Calculated properties

At the rev-vdW-DF2//r2SCAN+rVV10 level, the reaction O-H* + Ta(NtBu)(NEt2)3 → O-Ta(NtBu)(NEt2)2* + HNEt2 (first ligand exchange) on amorphous InGaZnO₄ with an areal OH density of 6.9 groups/nm² (in-plane supercell area 1.16 nm²) (remark: r2SCAN+rVV10 missed its lab check on barriers; crowded by its periodic images; one patch of a glass that a learned potential made) shows an Ea from the adsorbed state of 0.22 eV, a TS energy vs. separated reactants of -1.10 eV and an Eb,rev referenced to the adsorbed products of 0.27 eV.